With PBEsol, we obtain for TaVO5 (Cm) a mean distance from the V site to its 6 nearest neighbours of 1.929 Å.